Calculated properties

crystal & symmetry & theory & result \\
\hline
tetragonal CuLaMgSn₂ & I4̄m2, #119 & r²SCAN & unscreened plasma energy of free electrons 3.29 eV; least unscreened plasma energy over polarisations 2.88 eV; lowest plasmon 12.83 eV; sunlight absorbed by an opaque piece 47 %; daylight through a 10 nm film 22 %; width of hyperbolic range 0.00 eV \\
monoclinic C₁₈H₆Ag₂N₁₄ & P2₁/c, #14 & HSE06 & theoretical band gap 1.9 eV \\
orthorhombic Au₂Zn & Cmcm, #63 & r²SCAN & nearest neighbours (Au–Zn) 2.68 Å \\
orthorhombic Ca₂Ge₃Pd & Fmmm, #69 & r²SCAN & resistivity times mean free path along worst axis 40.2 ×10⁻¹⁶ Ω m² \\
tetragonal CaLaNiO₄ & I4mm, #107 & r2SCAN+U & wavelength (dip in reflectance) 570 nm; reflectance (dip in reflectance) 9 % \\
tetragonal CuGeHf & I4/mmm, #139 & r²SCAN & formation energy -0.5 eV per atom \\
orthorhombic Al₅LaNiPd & Imm2, #44 & r²SCAN & reflectance (450 nm) 55 %; reflectance (550 nm) 58 %; reflectance (633 nm) 54 %; reflectance (650 nm) 53 % \\
tetragonal Ce₂CrIrO₂P₂ & P4̄m2, #115 & r²SCAN & sizes of spin moments (with spin-orbit coupling, Ce) 0.57 μB; sizes of spin moments (with spin-orbit coupling, Cr) 2.47 μB; net spin moment (with spin-orbit coupling) 3.66 μB per formula unit \\
monoclinic C₂Nb₂V & C2/m, #12 & r²SCAN & colour CIELAB (L*) 76; colour CIELAB (a*) 2; colour CIELAB (b*) 1; colour CIELAB (C*) 2 \\
triclinic CeCl₈Cu₂Na & P1̄, #2 & r2SCAN+U shifted to the HSE06 gap & refractive index at long wavelengths 2.19; electronic permittivity 4.80; refractive index at 589 nm 1.60; birefringence at long wavelengths 0.596; birefringence at 589 nm 0.966; onset of direct absorption at 1 per μm 0.93 eV \\
monoclinic In₂Se₅ & C2/c, #15 & r2SCAN+rVV10 & energy above hull 21 meV/atom; cohesive energy 3.15 eV/atom; density 5.35 g/cm³ \\
orthorhombic AlInN₂ & Pna2₁, #33 & r²SCAN & electrons per atom (filled shells, In 5s) 0.7; band centre from the valence band top (filled shells, In 5s) -5.22 eV; electrons per atom (filled shells, In 5p) 1.0; band centre from the valence band top (filled shells, In 5p) -2.61 eV; electrons per atom (filled shells, Al 3p) 0.9; band centre from the valence band top (filled shells, Al 3p) -3.24 eV \\
CaFeO3 & Pnma & r2SCAN+U & colour CIELAB (L*) 58; colour CIELAB (a*) -1; colour CIELAB (b*) -9; colour CIELAB (C*) 9 \\
monoclinic K₂O₄SrZn₂ & C2/m, #12 & r²SCAN & energy above hull 9 meV/atom; cohesive energy 3.83 eV/atom; density 3.95 g/cm³ \\
orthorhombic AlBCaO₄ & Ccc2, #37 & r²SCAN & electron mass (along b) 0.51 m_e; electron mass (along c) 0.55 m_e; electron mass (along a) 0.56 m_e \\
Sc4CCl6 & Pbam & r²SCAN & width of hyperbolic range 0.49 eV; mean interband ε2 from 800 to 2500 nm 1.3 \\